First-principles data

crystal, space group, case, functional, remark, result
Rb2LaOsO6, Fm-3m, "(110) surface, 6.0 Å film", MACE-MPA-0 (machine-learned potential), -, surface energy 0.66 J/m²
Ba2PtNi, R3m, "neutral H interstitial, 28-atom cell", r²SCAN, -, largest shift of a host atom 0.100 Å
RbKMn₂Cl₆, Cmmm, -, PET-OMat-S (machine-learned potential), -, energy of formation -1.62 eV per atom
Rb₂NaMnF₆, -, "(100) slab, ≈12-Å-thick layer", PBEsol, -, largest spin moment on one atom 3.328 μB
CsMo₃S₃, P6₃/m, "Sb incorporated on the Mo sublattice (Sb_{Mo}), 1/12 substitution", HSE06, doubtful, theoretical widest gap near the Fermi level 0.583 eV
Cs₂K₂OsO₄, C2/m, -, r²SCAN, -, mean electron mass 2.15 electron masses
Ba₂AuCuAs₂, P6̄m2, "(112̄0) face, d_slab = 8.8 Å", r²SCAN, -, mean distance to the nearest neighbour 2.689 Å; distance between the film's outermost nuclei 7.133 Å; shortest distance between two atoms 2.352 Å
TiAl, Pmma, "(010) face, d_slab = 17.4 Å", PBEsol, -, density of states within about 0.2 eV of the Fermi level 1.075 states/eV per atom
Co₃Si, Pmmn, "(100) face, d_slab = 7.9 Å", HSEsol, doubtful, work function 4.50 eV
VSe2H, R3m, "sheet, 1 layer", HSE06+D3(BJ), -, ionization potential 6.33 eV
TaMoS3Se, Cm, "sheet, 2 layers", r²SCAN, doubtful, work function 5.93 eV
Sn₄SiGe₅, Cm, "neutral Si antisite on the Ge site (Si_{Ge}) (site 5 of 5), 30-atom supercell, elemental reference states", HSE06, doubtful: it includes the strain energy of another functional's geometry, defect formation energy 0.18 eV
Sn₄TeSe₃, Pm3̄m, -, RPA@r²SCAN, -, energy of formation -0.35 eV per atom
MnTe₂, P3̄m1, "two-dimensional crystal, 2 layers thick", rVV10, -, mean distance to the nearest neighbour 2.710 Å; height between the outermost atoms 9.521 Å; mean spacing of the layers 6.357 Å
Ag4CuIn3, P3m1, "neutral In vacancy (site 2 of 3), 32-atom cell", PBEsol, doubtful, density of states within about 0.4 eV of the Fermi level 0.268 states/eV per atom
Mn₈Co, I4/mmm, -, PBEsol, not the ground state; doubtful, density of states within about 0.2 eV of the Fermi level 1.570 states/eV per atom; shear modulus (Hill average) 139.9 GPa; Young's modulus (Hill average) 364.7 GPa; elastic constant C11 530.2 GPa; elastic constant C12 146.6 GPa; elastic constant C13 253.1 GPa
TaSiC₂, Cm, "(010) face, d_slab = 8.1 Å", SOGGA, -, density of states within about 0.2 eV of the Fermi level 0.405 states/eV per atom
MnPt₄Pd₃, I4/mmm, "neutral Pt antisite on the Mn site (Pt_{Mn}), supercell of 32 atoms", HISS, doubtful, net spin moment of the cell 26.25 μB
Ge2HfTiO6, R3m, "(11-20) surface, 11.2 Å film", r²SCAN, -, electron affinity 2.67 eV
Mo2IrCo, P4/mmm, -, HSE06, doubtful: it includes the strain energy of another functional's geometry, energy of formation 0.09 eV per atom
Nb₄B₂SnAs, P6̄m2, -, r²SCAN, -, energy of formation -0.65 eV per atom
Ti₄AuC₂As, P6̄m2, "Ag incorporated on the Au sublattice (Ag_{Au}), 1/4 substitution", MACE-MPA-0 (machine-learned potential), -, substitution energy 0.67 eV
TiTaCo₃Cu, R3m, "Zr incorporated on the Ti sublattice (Zr_{Ti}), 1/4 substitution", BEEF-vdW, doubtful: it includes the strain energy of another functional's geometry, substitution energy -0.06 eV
CaZnHf₂N₄, Cmcm, "In incorporated on the Zn sublattice (In_{Zn}), 1/4 substitution", PBEsol, -, substitution energy 2.44 eV